Crystal  Space group  Theory  Remark  Magnetization M [μB per atom]
Ti5In3Ga  P63/mcm  PBE  -  0.00
tetragonal Mg<sub>2</sub>TiNbSn<sub>2</sub>  P-4m2  r²SCAN  -  0.00
cubic LiLuIrSb  F-43m  PBE  -  0.00
CeFe3Si2  P6/mmm  r²SCAN  -  0.00
kuramite Cu<sub>3</sub>SnS<sub>4</sub>  -  r²SCAN  -  0.00
tetragonal RbAgF<sub>3</sub>  I4/mcm  r²SCAN  -  0.00
cubic LaBe<sub>2</sub>H<sub>7</sub>  Pa-3  r²SCAN  -  0.00
orthorhombic Ba<sub>6</sub>FeO<sub>7</sub>  Immm  r2SCAN+U  -  0.00
ScHBrCl  P63mc  r2SCAN+rVV10  -  0.00
orthorhombic TmFeNi<sub>3</sub>B<sub>4</sub>  Pmm2  PBE  4f moments left out  0.00
rhombohedral Cs<sub>2</sub>PbHgF<sub>6</sub>  R-3  r2SCAN+rVV10  -  0.00
rhombohedral Li<sub>3</sub>Si  R-3m  PBE  -  0.00
triclinic Cu<sub>2</sub>Mg<sub>3</sub>Co<sub>5</sub>O<sub>10</sub>  P-1  r2SCAN+U  -  0.65
LiMnSi2O6  Cmce  r2SCAN+U  -  0.00
orthorhombic SmTbMn<sub>2</sub>O<sub>6</sub>  Pmn2<sub>1</sub>  r2SCAN+U+rVV10  4f moments left out  0.80
orthorhombic CuZn<sub>2</sub>GaS<sub>4</sub>  Pmn2<sub>1</sub>  r²SCAN  -  0.00
cubic AcP  Fm-3m  PBE  -  0.00
monoclinic ordered Mg<sub>0.8</sub>Zn<sub>0.2</sub>O  C2/m  r²SCAN  -  0.00
orthorhombic NaFeO<sub>3</sub>  Pmc2<sub>1</sub>  HSE06  -  0.00
B2 YRh  Pm-3m  PBE  -  0.00
1T-Li<sub>2</sub>NiO<sub>2</sub>  -  r²SCAN  -  0.00
NaMgAs  F-43m  r²SCAN  -  0.00
orthorhombic CsLaHf<sub>2</sub>O<sub>6</sub>  Pmc2<sub>1</sub>  r²SCAN  -  0.00
trigonal TiMnAs<sub>2</sub>  P-3m1  r²SCAN  -  1.05
RbLaHf2O6  P4/mmm  r2SCAN+rVV10  -  0.00
orthorhombic SbSI  Pnma  HSE06+D3  -  0.00
rhombohedral K<sub>4</sub>FeTe<sub>3</sub>O<sub>12</sub>  R3m  r²SCAN  the magnetic order is undecided  0.20
hexagonal Hg<sub>3</sub>AsSe<sub>4</sub>I  P6<sub>3</sub>mc  HSE06+D3  -  0.00
Ti9N  P-3m1  r²SCAN  -  0.02
rhombohedral Se  R-3  r2SCAN+D3  -  0.00
KBi2Cl7  Cmmm  r2SCAN+rVV10  -  0.00
CsCrICl2  Cmcm  r2SCAN+rVV10  -  0.00